Simulation summary

Br3CdIn in Pnma by r²SCAN => formation enthalpy -1.05 eV/atom
Au3BiSe4 in I-42m by r²SCAN+D3(BJ) => formation enthalpy 0.05 eV/atom
CdCuLaPd in R3m by HSE06 => formation enthalpy -0.53 eV/atom
Sb2SiTe4 in R3m, R3m-type order, 10% pairs of dissimilar atoms by SCAN+rVV10 (remark: doubtful: it includes the strain energy of another functional's geometry) => formation enthalpy 0.04 eV/atom